We ran HSE06 on r2SCAN geometries on an O atom (bonded to 3 In and 1 Zn; 2.37 Å from the defect) at interstitial H (charge -1; as H on metal; nearest metals Zn at 1.7 Å, In at 2.2 Å, In at 2.2 Å, Ga at 2.9 Å and In at 3.3 Å) in amorphous InGaZnO₄ with a low mass density of 4.75 g cm⁻³ (remark: such values missed their lab check; a learned potential made the glass; usually not the lowest form at this charge; includes a lasting rearrangement of the glass; the sign means little, as η is near 1) and found that its C_Q (e²qQ/h) of ¹⁷O is -2.44 MHz.